{"formula": "19H-SiC", "xc": "derived from G0W0 from HSE06", "widening of HSE06's gap by G0W0 [eV]": 0.56}
{"formula": "scheelite-type BaWO4", "sg": "I41/a", "xc": "derived from G0W0 from HSE06", "widening of HSE06's gap by G0W0 [eV]": 1.35}
{"formula": "AlV3O9 (aluminum vanadium oxide)", "sg": "C2/c", "xc": "derived from G0W0 from HSE06", "widening of HSE06's gap by G0W0 [eV]": 1.03}
{"formula": "Ga2GeS", "sg": "I-42d", "xc": "derived from G0W0 from HSE06", "widening of HSE06's gap by G0W0 [eV]": 0.22}
{"formula": "Al2CS", "sg": "R-3m", "xc": "derived from G0W0 from HSE06", "widening of HSE06's gap by G0W0 [eV]": 0.75}
{"formula": "Rb2NaTaSe4", "sg": "Fddd", "xc": "derived from G0W0 from HSE06", "widening of HSE06's gap by G0W0 [eV]": 1.04}
{"formula": "Be2SeS", "sg": "P-4m2", "xc": "derived from G0W0 from HSE06", "widening of HSE06's gap by G0W0 [eV]": 0.97}
{"formula": "β-B2O3", "xc": "derived from G0W0 from HSE06", "widening of HSE06's gap by G0W0 [eV]": 1.85}